Compound	Space group	Method	Result
RaSrCuO3	C2/m	DFT-r2SCAN	heat of formation -2.2 eV/atom
V4SiAs2	I4/mcm	DFT-r2SCAN	vanadium 3d occupation number per atom 4.0; EF-referenced center of mass of the occupied V 3d partial DOS -2.08 eV; silicon 3p occupation number per atom 3.0; arsenic 4s occupation number per atom 1.6; EF-referenced center of mass of the occupied As 4s partial DOS -11.87 eV; arsenic 4p occupation number per atom 3.8
hexagonal SrZnGe	P6_3/mmc	DFT-r2SCAN	elastic shear modulus 38.7 GPa; Young's modulus of elasticity 92.8 GPa; Poisson coefficient 0.20; ρ 5.08 g/cc; B 50.1 GPa; universal elastic anisotropy index 0.39
monoclinic La8Ag2Ga	C2/m	DFT-r2SCAN	La-5d N(EF) per eV per La atom 0.90; La-4f N(EF) per eV per La atom 0.10; Ag-4d N(EF) per eV per Ag atom 0.052; Ga-4s N(EF) per eV per Ga atom 0.032; Ga-4p N(EF) per eV per Ga atom 0.32
Cr3NiN	P21/m	DFT-r2SCAN	DOS at the Fermi level 0.56 per eV per atom
tetragonal Nb4Ru5Al	P4/mmm	DFT-r2SCAN	niobium 4d occupation number per atom 4.0; EF-referenced center of mass of the occupied Nb 4d partial DOS -3.39 eV; ruthenium 4d occupation number per atom 7.3; EF-referenced center of mass of the occupied Ru 4d partial DOS -3.27 eV; aluminum 3p occupation number per atom 2.1; EF-referenced center of mass of the occupied Al 3p partial DOS -4.11 eV
trigonal Ba3MnGe2O8	P-3m1	r2SCAN+U	average QTAIM charge of Ba 1.60 e; average QTAIM charge of Mn 1.58 e; average QTAIM charge of Ge 2.37 e; average QTAIM charge of O -1.39 e
BaPd2SnSb	P21/m	DFT-r2SCAN	volume per atom 24 Å³/atom
monoclinic C18H8Mn2O6	P2_1/c	r2SCAN+rVV10	E_hull 379 meV atom⁻¹; cohesive energy 5.58 eV/atom; ρ 1.81 g/cc
tetragonal CaAg2InS4	I-42m	DFT-r2SCAN	visible light transmittance of a 10 nm film 81 %; width of the energy range where the principal components of Re ε differ in sign 0.84 eV; average interband ε₂ between 800 and 2500 nm 0.48
Ba2Pd6PtGe	C2/m	DFT-r2SCAN	germanium 4s occupation number per atom 1.5; EF-referenced center of mass of the occupied Ge 4s partial DOS -9.06 eV; germanium 4p occupation number per atom 2.7; EF-referenced center of mass of the occupied Ge 4p partial DOS -3.38 eV
rhombohedral La2NiMnO6	R-3	r2SCAN+U	elastic shear modulus 67.9 GPa; Young's modulus of elasticity 181 GPa; Poisson coefficient 0.33; ρ 6.96 g/cc; B 178 GPa; universal elastic anisotropy index 0.58
orthorhombic La4PdSi3	Pmm2	DFT-r2SCAN	heat of formation -0.8 eV/atom
Cd3Se2S	Cc	r2SCAN+rVV10	dE_g/dP 39.6 meV/GPa; computed bandgap volume deformation potential αV -2.26 eV; computed hydrostatic deformation potential of the lowest direct gap (dE/d ln V) -2.26 eV; B 57.1 GPa
orthorhombic KAuH2	Pnma	DFT-r2SCAN	effective mass of electrons 0.54 m₀
rhombohedral Sc4PdZnAl2	R-3m	DFT-r2SCAN	elastic shear modulus 42.8 GPa; Young's modulus of elasticity 111 GPa; Poisson coefficient 0.29; ρ 4.45 g/cc; B 88.7 GPa; universal elastic anisotropy index 2.3
monoclinic Ba5Pt	Cm	DFT-r2SCAN	ρ 4.51 g/cc
La2Pd6As	C2/m	DFT-r2SCAN	absorption cross section per unit volume of a small sphere in water from 400 to 700 nm 16 μm²/μm³; absorption cross section per unit volume of a small sphere in water from 700 to 1350 nm 5.7 μm²/μm³
triclinic ZnP4O11	P-1	DFT-r2SCAN	E_hull 0.0 meV atom⁻¹; cohesive energy 5.07 eV/atom; ρ 3.05 g/cc
Re6CoPd	P-6m2	DFT-r2SCAN	unscreened plasma frequency 4.64 eV; rms Fermi velocity ⟨v_F²⟩^(1/2) 4.72 ×10⁵ m/s; bulk resistivity × electron mean free path 12.3 ×10⁻¹⁶ Ω m²; smallest intraband plasma frequency 4.38 eV; largest principal plasma frequency 5.13 eV; product of bulk resistivity and mean free path (ρ0λ) along the optimal axis 10.0 ×10⁻¹⁶ Ω m²
tetragonal Sr6Cu3P5	P4_2mc	r2SCAN+rVV10	mh* (ab plane) 9.7 m₀; mh* along c 4.9 m₀
C8H9FN6O	P-1	r2SCAN+rVV10	volume per atom 9 Å³/atom
Rb6TcP4	P63mc	r2SCAN+rVV10	total magnetic moment per atom 0.0 μB per atom
monoclinic Tl2Ca3F8	C2/m	r2SCAN+rVV10	VB1–VB2 splitting 0.17 eV